DFT results

r2SCAN+rVV10 predicts that orthorhombic C2H6AlCl3Te [Pbcm, #57] has an average net Bader charge per Al atom of 2.37 e, an average net Bader charge per C atom of -0.37 e, an average net Bader charge per H atom of 0.09 e, an average net Bader charge per Te atom of 0.34 e and an average net Bader charge per Cl atom of -0.83 e.

r²SCAN predicts that triclinic Ni4Al11 [P-1, #2] has a bare conduction-electron plasma energy Ep of 4.62 eV, a minimum principal-axis bare plasma energy ħω_p,min of 4.13 eV, a lowest volume plasmon energy Ep of 17.51 eV, a localized surface plasmon resonance quality factor −ε1/ε2 at 633 nm of 0.31, a solar absorptance at zero transmittance of 32 % and a light transmittance τv of a 10 nm layer of 15 %.

r²SCAN predicts that tetragonal TbYV2O8 [I-4m2, #119] has an O 2p orbital occupancy per atom of 4.8 and a normalized first moment of the occupied O 2p projected density of states about the VBM of -1.92 eV.

r2SCAN+U gives monoclinic Na3Fe(PO4)2 [C2/c, #15] a first-neighbor distance r(P–O) of 1.51 Å, a first-neighbor distance r(Fe–O) of 1.99 Å and a first-neighbor distance r(Na–O) of 2.30 Å.

r2SCAN+U predicts that tetragonal YFeO4 [I4_1/amd, #141] has an energy above the hull (EAH) of 204 meV per atom and a ρ of 4.38 g/cm3.

r²SCAN predicts that hexagonal Ti4CuZnN2 [P-6m2, #187] has an interband part of Im ε(ω) at a photon energy of 3 eV of 14 and an interband part of Im ε(ω) at a photon energy of 5 eV of 8.7.

r²SCAN predicts that monoclinic Cu2HgGeTeS3 [Cm, #8] has an electron effective mass of 0.09 m_0.

r²SCAN gives Au-197 Moessbauer spectrometry of cubic YMgAuZn [F-43m, #216] a gold quadrupole splitting Δ of 0.00 mm/s.

r²SCAN predicts that La2Mg4CoIr [Amm2] has a calculated E_gap of 0.0 eV.

r²SCAN gives monoclinic Ca3Pt3Si [C2/m, #12] a bare conduction-electron plasma energy Ep of 3.36 eV, a minimum principal-axis bare plasma energy ħω_p,min of 2.27 eV, a lowest volume plasmon energy Ep of 10.51 eV, a localized surface plasmon resonance quality factor −ε1/ε2 at 633 nm of 0.21, a solar absorptance at zero transmittance of 44 % and a light transmittance τv of a 10 nm layer of 36 %.

HSE06 gives MgInCrO4 [P4122] a calculated E_gap of 3.4 eV.

r2SCAN+rVV10 predicts that monoclinic B18H16S2 [P2_1/c, #14] has a hole effective mass at 29° from the normal to the bc plane of 5.6 m_0, a hole effective mass along [010] of 9.1 m_0 and a hole effective mass at 9° from [10−1] of 20 m_0.